| compound | symmetry | functional | result |
|---|---|---|---|
| Ca2LaSc | P4mm | DFT (r2SCAN) | Im ε_inter at ħω = 3 eV 4.9; Im ε_inter at ħω = 5 eV 2.6 |
| Ta4InSnC2 | P-6m2 | DFT (r2SCAN) | Im ε_inter at ħω = 3 eV 15; Im ε_inter at ħω = 5 eV 12 |
| ZrPtZnIn | F-43m | DFT (r2SCAN) | Im ε_inter at ħω = 3 eV 17; Im ε_inter at ħω = 5 eV 16 |
| Y3Zr3TaN8 | R-3m | DFT (r2SCAN) | Im ε_inter at ħω = 0.5 eV 5.9; Im ε_inter at ħω = 0.75 eV 1.5; Im ε_inter at ħω = 1 eV 1.1; Im ε_inter at ħω = 1.25 eV 3.2; Im ε_inter at ħω = 1.5 eV 2.5; Im ε_inter at ħω = 2 eV 0.73 |